amorphous SiO₂ terminated by -OSi(CH₃)₃ at 2.1 nm⁻² and -OH at 2.1 nm⁻², etch step (*O)3Si(OSi(CH3)3) + H2O(g) → (*O)3Si(OH) + Si(CH3)3(OH)(g) (H2O replacing OSi(CH3)3), at the Si that starts bonded to O at 1.59, O at 1.61, O at 1.65 and O at 1.65 Å, whose 1.59 Å bond breaks, 1.45 nm² cell by transition-state theory on HSE06-D3(BJ)//r2SCAN+rVV10 with a CCSD(T) cluster correction (remark: r2SCAN+rVV10 missed its lab check on barriers; one patch of a glass that a learned potential made; one site of one small amorphous model) → log10 of the rate of passage through the TS in s⁻¹ per free site from the gas-phase reactant at 1 Torr and 25 °C -16.0, log10 of the rate of passage through the TS in s⁻¹ per free site from the gas-phase reactant at 1 Torr and 250 °C -8.4, log10 of the rate of passage through the TS in s⁻¹ per free site from the gas-phase reactant at 1 Torr and 600 °C -4.1, log₁₀[k(25 °C)/s⁻¹] for reaction from the adsorbed complex -10.2, log₁₀[k(250 °C)/s⁻¹] for reaction from the adsorbed complex -0.9